Simulation summary

Formula; Symmetry; Functional; Result
CaMg2WN4; Pmn2_1, no. 31; DFT (r2SCAN); "largest coupling of a longitudinal thickness vibration 9.2 %; largest longitudinal piezoelectric strain coefficient 14.9 pC/N; largest longitudinal piezoelectric stress coefficient 1.18 C/m²; largest transverse coefficient e31,f of a clamped film 1.35 C/m²; largest longitudinal piezoelectric voltage coefficient 127.1 mV m/N; largest harvesting figure e31,f²/ε 17.6 GPa"
KNa2PO4; P-42_1c, no. 114; DFT (r2SCAN); "largest coupling of a longitudinal thickness vibration 0.2 %; largest longitudinal piezoelectric strain coefficient 2.1 pC/N; largest longitudinal piezoelectric stress coefficient 0.09 C/m²; largest transverse coefficient e31,f of a clamped film 0.12 C/m²; largest longitudinal piezoelectric voltage coefficient 34.3 mV m/N; largest harvesting figure e31,f²/ε 0.2 GPa"
cation-ordered orthorhombic ZnTiN2; -; DFT (r2SCAN); "largest coupling of a longitudinal thickness vibration 2.3 %; largest longitudinal piezoelectric strain coefficient 7.0 pC/N; largest longitudinal piezoelectric stress coefficient 0.89 C/m²; largest transverse coefficient e31,f of a clamped film 0.78 C/m²; largest longitudinal piezoelectric voltage coefficient 45.4 mV m/N; largest harvesting figure e31,f²/ε 4.1 GPa"
SiO2; R32, no. 155; DFT (r2SCAN); "largest coupling of a longitudinal thickness vibration 0.0 %; largest longitudinal piezoelectric strain coefficient 0.9 pC/N; largest longitudinal piezoelectric stress coefficient 0.03 C/m²; largest transverse coefficient e31,f of a clamped film 0.05 C/m²; largest longitudinal piezoelectric voltage coefficient 29.0 mV m/N; largest harvesting figure e31,f²/ε 0.1 GPa"
SmN; P6_3mc, no. 186; DFT (r2SCAN); "largest coupling of a longitudinal thickness vibration 32.2 %; largest longitudinal piezoelectric strain coefficient 60.1 pC/N; largest longitudinal piezoelectric stress coefficient 5.32 C/m²; largest transverse coefficient e31,f of a clamped film 4.45 C/m²; largest longitudinal piezoelectric voltage coefficient 79.5 mV m/N; largest harvesting figure e31,f²/ε 36.3 GPa"
MgGaSiN3; Cc, no. 9; DFT (r2SCAN); "largest coupling of a longitudinal thickness vibration 6.9 %; largest longitudinal piezoelectric strain coefficient 5.9 pC/N; largest longitudinal piezoelectric stress coefficient 1.50 C/m²; largest transverse coefficient e31,f of a clamped film 1.08 C/m²; largest longitudinal piezoelectric voltage coefficient 58.6 mV m/N; largest harvesting figure e31,f²/ε 12.2 GPa"
ordered Sc0.5Al0.5N; Pna2_1, no. 33; DFT (r2SCAN); "largest coupling of a longitudinal thickness vibration 29.6 %; largest longitudinal piezoelectric strain coefficient 48.3 pC/N; largest longitudinal piezoelectric stress coefficient 3.05 C/m²; largest transverse coefficient e31,f of a clamped film 3.62 C/m²; largest longitudinal piezoelectric voltage coefficient 154.4 mV m/N; largest harvesting figure e31,f²/ε 67.1 GPa"
NaCuMgSiS4; Pc; DFT (r2SCAN); "largest coupling of a longitudinal thickness vibration 4.3 %; largest longitudinal piezoelectric strain coefficient 11.1 pC/N; largest longitudinal piezoelectric stress coefficient 0.51 C/m²; largest transverse coefficient e31,f of a clamped film 0.59 C/m²; largest longitudinal piezoelectric voltage coefficient 151.2 mV m/N; largest harvesting figure e31,f²/ε 5.1 GPa"
gadolinium orthoferrite (GdFeO3); -; a symmetry test for piezoelectricity; "largest coupling of a longitudinal thickness vibration 0.0 %; largest longitudinal piezoelectric strain coefficient 0.0 pC/N; size of the longitudinal piezoelectric coefficient d along c 0.0 pC/N; largest longitudinal piezoelectric stress coefficient 0.00 C/m²; largest transverse coefficient e31,f of a clamped film 0.00 C/m²; largest longitudinal piezoelectric voltage coefficient 0.0 mV m/N"
LiAl4O5(OH)3; Cm, no. 8; DFT (r2SCAN); "largest coupling of a longitudinal thickness vibration 8.0 %; largest longitudinal piezoelectric strain coefficient 5.6 pC/N; largest longitudinal piezoelectric stress coefficient 1.50 C/m²; largest transverse coefficient e31,f of a clamped film 0.34 C/m²; largest longitudinal piezoelectric voltage coefficient 52.5 mV m/N; largest harvesting figure e31,f²/ε 1.3 GPa"
NaLi2PO4; Pmn2_1, no. 31; DFT (r2SCAN); "largest coupling of a longitudinal thickness vibration 5.5 %; largest longitudinal piezoelectric strain coefficient 7.2 pC/N; largest longitudinal piezoelectric stress coefficient 0.63 C/m²; largest transverse coefficient e31,f of a clamped film 0.67 C/m²; largest longitudinal piezoelectric voltage coefficient 122.9 mV m/N; largest harvesting figure e31,f²/ε 8.1 GPa"
wurtzite LiBr; P6_3mc, no. 186; DFT (r2SCAN); "largest coupling of a longitudinal thickness vibration 5.5 %; largest longitudinal piezoelectric strain coefficient 16.3 pC/N; largest longitudinal piezoelectric stress coefficient 0.29 C/m²; largest transverse coefficient e31,f of a clamped film 0.27 C/m²; largest longitudinal piezoelectric voltage coefficient 328.1 mV m/N; largest harvesting figure e31,f²/ε 1.6 GPa"